{"formula": "CdZnPbO4", "sg": "No. 10", "xc": "DFT-LDA", "theoretical band gap [eV]": 0.00}
{"formula": "zincblende MnTe", "case": "+0.75% (111) biaxial strain", "xc": "PBEsol+DMFT", "theoretical band gap [eV]": 0.55, "observed": "MnTe (zincblende, F-43m): band gap 3.2 eV (film)"}
{"formula": "RbLiH2Br2Cl2", "sg": "C2", "xc": "hybrid DFT (HSE06)", "theoretical band gap [eV]": 5.65}
{"formula": "Mn2CoGe", "sg": "No. 123", "case": "+1.5% (001) biaxial strain", "xc": "DFT (PBEsol)", "theoretical band gap [eV]": 0.00}
{"formula": "La2GeI2", "sg": "R-3m", "case": "at 2 GPa", "xc": "hybrid DFT (HSE06)", "theoretical band gap [eV]": 0.60}
{"formula": "Ca3Zn3Cd", "sg": "No. 44", "xc": "r2SCAN+SOC", "theoretical band gap [eV]": 0.00}
{"formula": "Sc3P2Bi", "sg": "No. 194", "case": "uniaxial strain ∥ [0001]: -4.5%, transverse dimensions constant", "xc": "DFT (r2SCAN)", "theoretical band gap [eV]": 0.00}
{"formula": "Sc3Hf2ZrRu3Ir3", "sg": "Imm2", "case": "-0.75% biaxial strain in the (010) plane", "xc": "DFT (r2SCAN)", "theoretical band gap [eV]": 0.00}
{"formula": "Au3Cu3Sn2", "sg": "No. 47", "xc": "DFT (PBEsol)", "theoretical band gap [eV]": 0.00}
{"formula": "TiTaIrNi5", "sg": "No. 25", "case": "-0.5% (010) biaxial strain", "xc": "hybrid DFT (HSE06)", "theoretical band gap [eV]": 0.00}
{"formula": "Sr2CoN2O8", "sg": "No. 12", "case": "pressure: 8 GPa", "xc": "DFT (r2SCAN)", "remark": "doubtful: differences from other cells or methods may come from unequal k-meshes, smearings or other settings", "theoretical band gap [eV]": 1.61}
{"formula": "C14H16Cl2N2O6", "sg": "No. 2", "case": "pressure: 4 GPa", "xc": "HSE06+D3(BJ)", "theoretical band gap [eV]": 2.36}
{"formula": "AgPbSBr", "sg": "No. 129", "xc": "DFT (PBEsol)", "theoretical band gap [eV]": 0.00}
{"formula": "AlNbO4", "sg": "No. 63", "xc": "hybrid DFT (HSE06)", "theoretical band gap [eV]": 5.14}
{"formula": "Ge6Si5C3", "sg": "No. 8", "case": "+2% uniaxial deformation along [001]", "xc": "hybrid DFT (HSE06)", "remark": "doubtful", "theoretical band gap [eV]": 0.23}
{"formula": "HgBe4SeTe4", "sg": "No. 8", "case": "pressure: 4.5 GPa", "xc": "hybrid DFT (HSE06)", "theoretical band gap [eV]": 1.52}
{"formula": "MnNi5Ag6", "sg": "Immm", "xc": "PBEsol+DMFT", "theoretical band gap [eV]": 0.00}
{"formula": "KCoC4O4", "sg": "No. 82", "xc": "DD-PBE0", "theoretical band gap [eV]": 6.59}
{"formula": "ZnSnS", "sg": "No. 11", "xc": "hybrid DFT (HSE06)", "theoretical band gap [eV]": 0.00}
{"formula": "ZrSeTe", "sg": "No. 24", "xc": "hybrid DFT (HSE06)", "theoretical band gap [eV]": 1.73}
{"formula": "CaMg2La", "sg": "No. 225", "xc": "GW (G0W0@PBEsol)", "theoretical band gap [eV]": 0.00}
{"formula": "C6H8B2O4", "sg": "No. 2", "case": "+2.4% (010) biaxial strain", "xc": "evGW@r2SCAN", "theoretical band gap [eV]": 6.58}
{"formula": "HfZrNi2Si4", "sg": "P4mm", "case": "at 6 GPa", "xc": "DFT (r2SCAN)", "theoretical band gap [eV]": 0.00}
{"formula": "CrP2Se6", "sg": "No. 146", "case": "-1.5% (0001) biaxial strain", "xc": "hybrid DFT (HSE06)", "theoretical band gap [eV]": 0.00}